Relaxed structures from a DFT study of CH3CH(CH3)OH adsorbed on Ru(0001) precovered with 1.9 (Cp) per nm²

They can include metastable forms and reference structures, such as a clean host or a free molecule. Learned potentials proposed many of the starting structures, and made any amorphous part.

A slab (C18H23ORu100), relaxed in rev-vdW-DF2 with the first 50 atoms held:
142
Lattice="13.5531 0 0 -6.7765 11.7373 0 0 0 25" pbc="T T F"
Ru 0 1.565 6
Ru 2.711 1.565 6
Ru 5.421 1.565 6
Ru 8.132 1.565 6
Ru 10.842 1.565 6
Ru -1.355 3.912 6
Ru 1.355 3.912 6
Ru 4.066 3.912 6
Ru 6.777 3.912 6
Ru 9.487 3.912 6
Ru -2.711 6.26 6
Ru 0 6.26 6
Ru 2.711 6.26 6
Ru 5.421 6.26 6
Ru 8.132 6.26 6
Ru -4.066 8.607 6
Ru -1.355 8.607 6
Ru 1.355 8.607 6
Ru 4.066 8.607 6
Ru 6.776 8.607 6
Ru -5.421 10.955 6
Ru -2.711 10.955 6
Ru 0 10.955 6
Ru 2.711 10.955 6
Ru 5.421 10.955 6
Ru 1.355 0.782 8.138
Ru 4.066 0.782 8.138
Ru 6.777 0.782 8.138
Ru 9.487 0.782 8.138
Ru 12.198 0.782 8.138
Ru 0 3.13 8.138
Ru 2.711 3.13 8.138
Ru 5.421 3.13 8.138
Ru 8.132 3.13 8.138
Ru 10.843 3.13 8.138
Ru -1.355 5.477 8.138
Ru 1.355 5.477 8.138
Ru 4.066 5.477 8.138
Ru 6.777 5.477 8.138
Ru 9.487 5.477 8.138
Ru -2.711 7.825 8.138
Ru 0 7.825 8.138
Ru 2.711 7.825 8.138
Ru 5.421 7.825 8.138
Ru 8.132 7.825 8.138
Ru -4.066 10.172 8.138
Ru -1.355 10.172 8.138
Ru 1.355 10.172 8.138
Ru 4.066 10.172 8.138
Ru 6.777 10.172 8.138
Ru -4.071 8.606 10.247
Ru 0 1.574 10.282
Ru 2.714 1.565 10.267
Ru 5.424 1.567 10.268
Ru 8.13 1.573 10.274
Ru 10.846 1.569 10.256
Ru -1.346 3.914 10.279
Ru 1.359 3.913 10.286
Ru 4.066 3.911 10.287
Ru 6.775 3.912 10.268
Ru 9.486 3.906 10.263
Ru -2.706 6.26 10.277
Ru 0.004 6.259 10.276
Ru 2.713 6.251 10.267
Ru 5.416 6.255 10.276
Ru 8.127 6.258 10.262
Ru -1.357 8.612 10.274
Ru 1.363 8.609 10.276
Ru 4.067 8.61 10.26
Ru 6.767 8.607 10.273
Ru -5.419 10.962 10.277
Ru -2.711 10.956 10.263
Ru 0 10.959 10.294
Ru 2.717 10.957 10.282
Ru 5.42 10.961 10.277
Ru 1.347 0.78 12.324
Ru 4.071 0.815 12.329
Ru 6.785 0.796 12.331
Ru 9.49 0.768 12.315
Ru 12.208 0.772 12.325
Ru 2.734 3.131 12.336
Ru 5.404 3.122 12.338
Ru 4.072 5.426 12.343
Ru -1.304 5.482 12.322
Ru 1.343 5.479 12.33
Ru 6.758 5.475 12.321
Ru 9.478 5.479 12.335
Ru 0.009 7.803 12.319
Ru 8.116 7.817 12.32
Ru 1.355 10.212 12.319
Ru 6.795 10.209 12.317
Ru 0.035 3.127 12.382
Ru 8.123 3.124 12.425
Ru 10.843 3.12 12.39
Ru -2.697 7.823 12.373
Ru 2.692 7.823 12.372
Ru 5.444 7.829 12.358
Ru -4.067 10.179 12.364
Ru -1.324 10.186 12.431
Ru 4.076 10.184 12.441
C 4.01 7.374 14.449
C -3.645 8.729 14.439
H 0.127 1.884 14.53
C 10.296 2.868 14.53
C 8.326 4.156 14.511
C 10.673 4.253 14.459
C 9.464 5.087 14.452
C -2.306 8.176 14.487
C 2.85 8.239 14.504
C 5.22 8.178 14.489
C -1.374 9.324 14.527
C -3.576 10.184 14.48
C -2.146 10.534 14.528
C 8.82 2.81 14.552
C 3.355 9.625 14.558
C 4.787 9.586 14.552
O 0.06 2.857 14.713
H 3.985 6.318 14.737
H -4.538 8.178 14.749
H 2.115 3.207 14.814
H -1.9 4.615 14.779
H 7.34 4.45 14.875
H -0.37 9.251 14.949
H 5.421 10.382 14.942
H -1.786 11.485 14.923
H 8.267 1.975 14.984
H 10.924 2.098 14.977
H 0.853 5.332 15.029
H 9.434 6.029 15.004
H -2.076 7.23 14.982
H 6.126 7.829 14.99
H 1.921 7.935 14.991
H 2.77 10.451 14.963
H -4.335 10.781 14.99
C 1.232 3.257 15.491
C 1.01 4.692 15.917
H 1.584 1.265 16.268
H 1.891 5.066 16.46
C 1.424 2.289 16.643
H 0.128 4.775 16.572
H 2.309 2.573 17.231
H 0.546 2.289 17.307

A slab (C18H23ORu100), relaxed in rev-vdW-DF2 with the first 50 atoms held:
142
Lattice="13.5531 0 0 -6.7765 11.7373 0 0 0 25" pbc="T T F"
Ru 0 1.565 6
Ru 2.711 1.565 6
Ru 5.421 1.565 6
Ru 8.132 1.565 6
Ru 10.842 1.565 6
Ru -1.355 3.912 6
Ru 1.355 3.912 6
Ru 4.066 3.912 6
Ru 6.777 3.912 6
Ru 9.487 3.912 6
Ru -2.711 6.26 6
Ru 0 6.26 6
Ru 2.711 6.26 6
Ru 5.421 6.26 6
Ru 8.132 6.26 6
Ru -4.066 8.607 6
Ru -1.355 8.607 6
Ru 1.355 8.607 6
Ru 4.066 8.607 6
Ru 6.776 8.607 6
Ru -5.421 10.955 6
Ru -2.711 10.955 6
Ru 0 10.955 6
Ru 2.711 10.955 6
Ru 5.421 10.955 6
Ru 1.355 0.782 8.138
Ru 4.066 0.782 8.138
Ru 6.777 0.782 8.138
Ru 9.487 0.782 8.138
Ru 12.198 0.782 8.138
Ru 0 3.13 8.138
Ru 2.711 3.13 8.138
Ru 5.421 3.13 8.138
Ru 8.132 3.13 8.138
Ru 10.843 3.13 8.138
Ru -1.355 5.477 8.138
Ru 1.355 5.477 8.138
Ru 4.066 5.477 8.138
Ru 6.777 5.477 8.138
Ru 9.487 5.477 8.138
Ru -2.711 7.825 8.138
Ru 0 7.825 8.138
Ru 2.711 7.825 8.138
Ru 5.421 7.825 8.138
Ru 8.132 7.825 8.138
Ru -4.066 10.172 8.138
Ru -1.355 10.172 8.138
Ru 1.355 10.172 8.138
Ru 4.066 10.172 8.138
Ru 6.777 10.172 8.138
Ru -4.07 8.606 10.247
Ru 0 1.575 10.281
Ru 2.714 1.565 10.267
Ru 5.425 1.567 10.268
Ru 8.13 1.572 10.274
Ru 10.846 1.569 10.256
Ru -1.346 3.914 10.279
Ru 1.36 3.914 10.286
Ru 4.066 3.911 10.287
Ru 6.775 3.912 10.268
Ru 9.486 3.906 10.262
Ru -2.706 6.26 10.278
Ru 0.005 6.259 10.276
Ru 2.712 6.251 10.267
Ru 5.415 6.256 10.277
Ru 8.128 6.257 10.262
Ru -1.356 8.612 10.275
Ru 1.363 8.607 10.275
Ru 4.065 8.61 10.261
Ru 6.769 8.609 10.271
Ru -5.419 10.962 10.277
Ru -2.711 10.956 10.262
Ru 0 10.958 10.294
Ru 2.719 10.954 10.286
Ru 5.422 10.962 10.275
Ru 1.346 0.78 12.324
Ru 4.071 0.815 12.328
Ru 6.785 0.796 12.332
Ru 9.489 0.767 12.315
Ru 12.208 0.774 12.324
Ru 2.735 3.13 12.337
Ru 5.405 3.122 12.338
Ru 4.066 5.427 12.341
Ru -1.304 5.482 12.322
Ru 1.343 5.481 12.331
Ru 6.756 5.473 12.32
Ru 9.476 5.479 12.335
Ru 0.011 7.802 12.32
Ru 5.443 7.825 12.346
Ru 8.119 7.816 12.32
Ru 1.353 10.207 12.318
Ru 6.794 10.211 12.319
Ru 0.036 3.127 12.381
Ru 8.124 3.123 12.428
Ru 10.844 3.12 12.387
Ru -2.696 7.824 12.375
Ru 2.695 7.822 12.392
Ru -4.068 10.179 12.361
Ru -1.325 10.186 12.432
Ru 4.076 10.184 12.434
C -3.645 8.716 14.439
H 0.113 1.876 14.522
C 10.31 2.874 14.528
C 8.329 4.145 14.514
C 10.674 4.264 14.455
C 9.459 5.086 14.452
C 3.903 7.385 14.463
C 5.183 8.085 14.476
C -2.3 8.177 14.49
C 2.827 8.345 14.524
C -1.381 9.335 14.53
C 4.869 9.52 14.534
C -3.591 10.172 14.478
C -2.166 10.537 14.527
C 8.835 2.804 14.553
C 3.446 9.688 14.562
O 0.056 2.848 14.713
H -4.534 8.157 14.748
H 2.116 3.171 14.814
H -1.9 4.636 14.772
H 3.796 6.338 14.762
H 7.341 4.43 14.882
H 5.579 10.266 14.895
H -1.816 11.493 14.918
H 8.291 1.963 14.984
H 10.948 2.113 14.977
H 0.88 5.311 15.044
H 9.422 6.028 15.005
H -2.06 7.233 14.983
H 6.056 7.666 14.982
H 1.87 8.126 14.999
H -0.377 9.274 14.955
H 2.944 10.556 14.989
H -4.357 10.76 14.989
C 1.233 3.228 15.491
C 1.031 4.663 15.927
H 1.558 1.226 16.256
H 1.918 5.021 16.47
C 1.413 2.25 16.637
H 0.152 4.753 16.585
H 2.303 2.517 17.226
H 0.536 2.259 17.302

A slab (C18H23ORu100), relaxed in rev-vdW-DF2 with the first 50 atoms held:
142
Lattice="13.5531 0 0 -6.7765 11.7373 0 0 0 25" pbc="T T F"
Ru 0 1.565 6
Ru 2.711 1.565 6
Ru 5.421 1.565 6
Ru 8.132 1.565 6
Ru 10.842 1.565 6
Ru -1.355 3.912 6
Ru 1.355 3.912 6
Ru 4.066 3.912 6
Ru 6.777 3.912 6
Ru 9.487 3.912 6
Ru -2.711 6.26 6
Ru 0 6.26 6
Ru 2.711 6.26 6
Ru 5.421 6.26 6
Ru 8.132 6.26 6
Ru -4.066 8.607 6
Ru -1.355 8.607 6
Ru 1.355 8.607 6
Ru 4.066 8.607 6
Ru 6.776 8.607 6
Ru -5.421 10.955 6
Ru -2.711 10.955 6
Ru 0 10.955 6
Ru 2.711 10.955 6
Ru 5.421 10.955 6
Ru 1.355 0.782 8.138
Ru 4.066 0.782 8.138
Ru 6.777 0.782 8.138
Ru 9.487 0.782 8.138
Ru 12.198 0.782 8.138
Ru 0 3.13 8.138
Ru 2.711 3.13 8.138
Ru 5.421 3.13 8.138
Ru 8.132 3.13 8.138
Ru 10.843 3.13 8.138
Ru -1.355 5.477 8.138
Ru 1.355 5.477 8.138
Ru 4.066 5.477 8.138
Ru 6.777 5.477 8.138
Ru 9.487 5.477 8.138
Ru -2.711 7.825 8.138
Ru 0 7.825 8.138
Ru 2.711 7.825 8.138
Ru 5.421 7.825 8.138
Ru 8.132 7.825 8.138
Ru -4.066 10.172 8.138
Ru -1.355 10.172 8.138
Ru 1.355 10.172 8.138
Ru 4.066 10.172 8.138
Ru 6.777 10.172 8.138
Ru 10.842 1.565 10.245
Ru -2.715 10.962 10.247
Ru 0.002 1.573 10.286
Ru 2.706 1.567 10.262
Ru 5.418 1.568 10.27
Ru 8.125 1.57 10.255
Ru -1.354 3.91 10.294
Ru 1.358 3.91 10.281
Ru 4.064 3.916 10.281
Ru 6.775 3.913 10.278
Ru 9.486 3.91 10.276
Ru -2.709 6.256 10.281
Ru -0.007 6.26 10.27
Ru 2.715 6.263 10.273
Ru 5.422 6.261 10.269
Ru 8.129 6.264 10.27
Ru -4.064 8.611 10.274
Ru -1.361 8.608 10.268
Ru 1.348 8.609 10.274
Ru 4.07 8.6 10.261
Ru 6.78 8.601 10.267
Ru -5.422 10.955 10.28
Ru -0.002 10.96 10.285
Ru 2.706 10.952 10.268
Ru 5.417 10.95 10.286
Ru 1.346 0.788 12.328
Ru 4.066 0.823 12.335
Ru 6.76 0.783 12.325
Ru 9.475 0.79 12.337
Ru 12.231 0.772 12.322
Ru 2.739 3.114 12.328
Ru 5.394 3.136 12.334
Ru 4.08 5.433 12.325
Ru -1.328 5.487 12.322
Ru 1.351 5.482 12.32
Ru 6.774 5.486 12.325
Ru 9.465 5.483 12.316
Ru 0.002 7.795 12.328
Ru 8.127 7.795 12.324
Ru 1.333 10.184 12.322
Ru 6.79 10.19 12.314
Ru 8.108 3.148 12.417
Ru 10.847 3.143 12.403
Ru 0.03 3.151 12.381
Ru -2.705 7.793 12.445
Ru 2.706 7.802 12.362
Ru 5.436 7.817 12.44
Ru -4.076 10.178 12.385
Ru -1.353 10.178 12.362
Ru 4.077 10.172 12.358
C 3.047 9.289 14.436
C -2.816 10.538 14.45
C 9.475 1.236 14.45
C 8.306 2.129 14.487
C 10.657 2.112 14.47
C 8.75 3.495 14.526
C 10.229 3.485 14.515
C 4.554 7.494 14.547
C 3.123 7.837 14.488
C -3.402 8.264 14.542
C -1.969 8.35 14.53
C 5.319 8.706 14.547
C -3.95 9.637 14.498
C -1.577 9.771 14.481
C 4.384 9.848 14.489
H 0.923 2.32 14.556
O 0.245 3.02 14.729
H 1.484 4.695 14.733
H 2.148 9.844 14.727
H 7.327 1.804 14.848
H 11.639 1.789 14.825
H -2.872 11.585 14.762
H 4.916 6.543 14.941
H -1.314 7.579 14.937
H 9.466 0.301 15.017
H 8.169 4.305 14.966
H 10.82 4.281 14.966
H 2.361 7.237 14.991
H -3.955 7.426 14.969
H 6.321 8.788 14.97
H -4.884 9.911 14.993
H -0.694 10.141 15.006
H 4.611 10.801 14.971
H -0.838 5.36 15.189
C 0.884 4.107 15.468
H 2.606 2.927 16.044
C -0.221 4.977 16.02
C 1.815 3.53 16.518
H 0.207 5.839 16.555
H -0.862 4.411 16.714
H 2.303 4.344 17.076
H 1.261 2.9 17.231

A slab (C18H23ORu100), relaxed in rev-vdW-DF2 with the first 50 atoms held:
142
Lattice="13.5531 0 0 -6.7765 11.7373 0 0 0 25" pbc="T T F"
Ru 0 1.565 6
Ru 2.711 1.565 6
Ru 5.421 1.565 6
Ru 8.132 1.565 6
Ru 10.842 1.565 6
Ru -1.355 3.912 6
Ru 1.355 3.912 6
Ru 4.066 3.912 6
Ru 6.777 3.912 6
Ru 9.487 3.912 6
Ru -2.711 6.26 6
Ru 0 6.26 6
Ru 2.711 6.26 6
Ru 5.421 6.26 6
Ru 8.132 6.26 6
Ru -4.066 8.607 6
Ru -1.355 8.607 6
Ru 1.355 8.607 6
Ru 4.066 8.607 6
Ru 6.776 8.607 6
Ru -5.421 10.955 6
Ru -2.711 10.955 6
Ru 0 10.955 6
Ru 2.711 10.955 6
Ru 5.421 10.955 6
Ru 1.355 0.782 8.138
Ru 4.066 0.782 8.138
Ru 6.777 0.782 8.138
Ru 9.487 0.782 8.138
Ru 12.198 0.782 8.138
Ru 0 3.13 8.138
Ru 2.711 3.13 8.138
Ru 5.421 3.13 8.138
Ru 8.132 3.13 8.138
Ru 10.843 3.13 8.138
Ru -1.355 5.477 8.138
Ru 1.355 5.477 8.138
Ru 4.066 5.477 8.138
Ru 6.777 5.477 8.138
Ru 9.487 5.477 8.138
Ru -2.711 7.825 8.138
Ru 0 7.825 8.138
Ru 2.711 7.825 8.138
Ru 5.421 7.825 8.138
Ru 8.132 7.825 8.138
Ru -4.066 10.172 8.138
Ru -1.355 10.172 8.138
Ru 1.355 10.172 8.138
Ru 4.066 10.172 8.138
Ru 6.777 10.172 8.138
Ru 0.004 10.95 10.243
Ru -0.008 1.56 10.273
Ru 2.708 1.565 10.286
Ru 5.417 1.562 10.285
Ru 8.133 1.568 10.284
Ru 10.851 1.57 10.263
Ru -1.361 3.914 10.266
Ru 1.355 3.917 10.281
Ru 4.061 3.916 10.27
Ru 6.773 3.922 10.291
Ru 9.482 3.921 10.262
Ru -2.714 6.255 10.273
Ru -0.002 6.258 10.283
Ru 2.702 6.261 10.262
Ru 5.422 6.261 10.264
Ru 8.137 6.265 10.271
Ru -4.061 8.612 10.284
Ru -1.354 8.606 10.263
Ru 1.353 8.606 10.282
Ru 4.069 8.602 10.284
Ru 6.779 8.606 10.27
Ru -5.427 10.958 10.27
Ru -2.71 10.954 10.26
Ru 2.716 10.958 10.277
Ru 5.425 10.95 10.254
Ru 1.343 0.782 12.326
Ru 9.493 0.786 12.34
Ru 2.672 3.14 12.325
Ru 5.415 3.126 12.313
Ru 0.032 3.151 12.32
Ru 8.135 3.171 12.317
Ru -1.353 5.496 12.329
Ru 1.33 5.473 12.338
Ru 9.511 5.501 12.341
Ru -2.711 7.804 12.325
Ru 0.008 7.802 12.333
Ru 2.659 7.839 12.33
Ru 8.184 7.841 12.335
Ru 1.379 10.14 12.327
Ru -4.101 10.168 12.33
Ru 4.071 10.156 12.323
Ru 6.812 10.182 12.327
Ru 4.039 0.798 12.432
Ru 6.772 0.789 12.374
Ru 12.214 0.771 12.414
Ru 10.844 3.147 12.422
Ru 4.049 5.472 12.413
Ru 6.78 5.474 12.407
Ru 5.418 7.843 12.352
Ru -1.356 10.16 12.357
C -0.291 11.274 14.437
C 11.153 0.39 14.487
C 6.248 0.966 14.488
C 9.817 0.996 14.461
C 4.779 1.151 14.527
C 12.148 1.427 14.539
C 10.029 2.452 14.498
C 11.439 2.724 14.542
C 4.693 5.205 14.542
C 6.171 5.292 14.531
C 4.175 6.544 14.503
C 6.52 6.691 14.489
C 5.298 7.49 14.476
C -1.563 10.562 14.476
C -2.614 11.59 14.519
H -3.844 7.948 14.713
H 7.478 7.093 14.833
H 0.645 10.801 14.75
H 4.551 11.106 14.835
H 9.272 3.15 14.866
H 3.177 6.818 14.852
H -3.61 11.389 14.916
H 8.995 0.536 15.015
H -0.418 1.297 14.983
H 6.93 1.656 14.989
H 4.308 2.029 14.972
H -1.682 3.625 14.977
H 4.15 4.372 14.99
H 6.801 4.543 15.014
H 9.857 5.758 14.98
H 5.248 8.454 14.988
H -1.672 9.611 15.002
H -1.494 6.837 15.236
O -4.057 7.697 15.647
C -3.517 6.388 15.889
C -2.016 6.465 16.135
H -1.599 5.475 16.381
H 8.199 5.752 16.856
H -1.809 7.149 16.973
C 9.278 5.793 17.064
H 9.636 4.775 17.279
H 9.428 6.409 17.964
